## rhombohedral bismuth(III) selenide (space group R-3m, rhombohedral), Co at the Bi position, optimal growth conditions for doping, Co at -0.26 eV and Bi at -0.43 eV on a chemical-potential scale where the pure elements are 0
r²SCAN+rVV10 with HSE06 band edges results
remark: the defect may not keep this charge in a larger cell; not checked against measurements
E_f(q = +4, E_F = E_VBM): 2.40 eV
E_f(q = +1, E_F = E_VBM): 1.74 eV

## galena (lead(II) sulfide) (space group Fm-3m, cubic), Bi at the S position, atoms exchanged with reservoirs of the pure elements
rev-vdW-DF2 with HSE06 band edges results
remark: not checked against measurements
formation energy ΔE_f with the Fermi level at the center of the bandgap: 2.31 eV
favoured charge state with the Fermi energy at the middle of the band gap: -1 e